Simulation summary

With rev-vdW-DF2//r2SCAN+rVV10, we obtain for the reaction [C2H3O2]* + Ru(EtCp)(dmpd) → dmpd* + [C2H3O2]Ru(EtCp)* (Ru(EtCp)(dmpd) = (2,4-dimethylpentadienyl)(ethylcyclopentadienyl)ruthenium) at a full inhibitor layer of acetic acid (bound by AcOH + OH* → C2H3O2* + H2O; 3.4 per nm²) on amorphous SiO2 with 4.1 OH per nm² (1.45 nm² cell) (remark: not checked against measurements; a higher saddle may lie on the way; crowded by its periodic images; from a constrained structure, not a true saddle; one patch of a glass that a learned potential made; the slab has a lower form) a surface reaction barrier starting from the adsorbed state of 3.10 eV.
With RPBE//r2SCAN+rVV10, we obtain for the reaction SiH4(g) + Cl* → SiH3* + HCl(g) (exchange with a surface group; the two bonds swap partners) at a surface Si atom that is rebonded to a step on chlorine-terminated Si(001)-2×1 surface with SB steps in the rebonded configuration (4.73 nm² surface cell) (remark: not checked against measurements) a barrier height referenced to the adsorbed state of 2.17 eV, an E_TS relative to separated reactants of 2.42 eV, a reverse activation energy from the adsorbed products of 1.10 eV and a max(E_j − E_i) over all states i and later states j of the reaction path, including the desorbed state of 2.42 eV.